r²SCAN run on SiO2 (P6222), +0.8% uniaxial strain along [0001] finished: energy relative to the unstrained cell = 0.272 meV/atom, uniaxial stress, positive in tension = 0.861 GPa
rVV10 run on As7BiS12 (Pm), +0.8% biaxial strain in the (010) plane finished: energy relative to the unstrained cell = 0.406 meV/atom, mean in-plane stress, positive in tension = 0.341 GPa
r2SCAN+rVV10 run on barium cuprate (BaCuO2) (Cmmm), +1.6% uniaxial strain along [010] finished: energy relative to the unstrained cell = 2.767 meV/atom, uniaxial stress, positive in tension = 3.675 GPa
PBEsol run on In2Ga5PSb6 (R3m), +3.6% uniaxial strain along [0001], other dimensions held finished: energy relative to the unstrained cell = 10.97 meV/atom, uniaxial stress, positive in tension = 3.371 GPa
PBEsol run on CaO8P2Ti (C2/m), +3.6% biaxial strain in the (100) plane (remark: doubtful: two programs disagree under PBEsol) finished: energy relative to the unstrained cell = 16.66 meV/atom
SOGGA run on Ga2Hf6Ni (P-62m), -1.5% uniaxial strain along [0001] (remark: doubtful) finished: energy relative to the unstrained cell = 2.304 meV/atom
MACE-MPA-0+D3(BJ) (machine-learned potential) run on GaAs5Se6Te3 (P3m1), -1.5% biaxial strain in the (0001) plane finished: energy relative to the unstrained cell = 2.717 meV/atom, mean in-plane stress, positive in tension = -1.254 GPa
PBEsol run on Ba2F6Zn (I4/mmm), -1% biaxial strain in the (110) plane finished: energy relative to the unstrained cell = 1.084 meV/atom, mean in-plane stress, positive in tension = -0.848 GPa
PET-OMAD-S (machine-learned potential) run on PbPd2Sc2 (P4/mbm), +1.5% biaxial strain in the (110) plane finished: energy relative to the unstrained cell = 3.467 meV/atom, mean in-plane stress, positive in tension = 1.915 GPa
PBEsol run on MoS3SeW, freestanding sheet, +2% uniaxial strain in its plane, at right angles to a shortest lattice vector, other dimensions held finished: energy relative to the unstrained cell = 4.883 meV/atom, uniaxial stress, positive in tension = 2.634 N/m
GFN1-xTB (tight binding) run on GeSi2Sn (Pmm2), +1.5% biaxial strain in the (001) plane finished: energy relative to the unstrained cell = 2.915 meV/atom, mean in-plane stress, positive in tension = 1.264 GPa
PBEsol run on 4H-ZnS (P63mc), -2% uniaxial strain along [1-100] finished: energy relative to the unstrained cell = 2.560 meV/atom, uniaxial stress, positive in tension = -1.864 GPa